Simulation summary

- single-layer SnS sheet with the SnS-type lattice, optimized from a polar starting geometry: HSE06 on r2SCAN+rVV10 geometries (remark: not checked against measurements) valence-band maximum (VBM) at Γ vs. vacuum above the slab -5.109 eV, E_CBM at wave vector 0.80 × ΓY w.r.t. the vacuum above the top surface -2.903 eV
- single-layer NbOI2 sheet with the NbOI2-type lattice, optimized from a polar starting geometry: PBEsol with spin-orbit coupling (remark: not checked against measurements) valence-band maximum (VBM) at Γ vs. vacuum above the slab -5.165 eV, CBM at Γ vs. vacuum (top surface) -4.550 eV
- monolayer ZrSe2 on a polar monolayer of α-In2Se3-type In2S3, 1×1 on 1×1 cells, the polar layer strained to fit, the polar layer's dipole away from ZrSe2, which lies on its sixfold side: HSE06 on r2SCAN+rVV10 geometries (remark: not checked against measurements) valence-band maximum (VBM) at Γ vs. vacuum above the slab -6.200 eV, layer-projected weight of the valence band maximum (VBM) on layer 1 from the bottom 0.00 %, layer-projected weight of the valence band maximum (VBM) on layer 2 from the bottom 100 %, CBM at Γ vs. vacuum (top surface) -5.434 eV, layer-projected weight of the conduction band minimum (CBM) on layer 1 from the bottom 98 %, layer-projected weight of the conduction band minimum (CBM) on layer 2 from the bottom 2 %
- GaSe-type AlS monolayer on a polar α-In2Se3 monolayer, 2×2 on √3×√3 cells, rotated by 30°, the polar layer strained to fit, the polar layer's dipole away from GaSe-type AlS, which lies on its sixfold side: r2SCAN+rVV10 (remark: not checked against measurements) valence band maximum relative to the vacuum above (at 0.62 of the way from M to K in the supercell's folded zone) -6.308 eV, layer-projected weight of the valence band maximum (VBM) on layer 1 from the bottom 12 %, layer-projected weight of the valence band maximum (VBM) on layer 2 from the bottom 88 %, conduction band minimum at the supercell Γ point relative to the vacuum level above -5.543 eV, layer-projected weight of the conduction band minimum (CBM) on layer 1 from the bottom 97 %, layer-projected weight of the conduction band minimum (CBM) on layer 2 from the bottom 3 %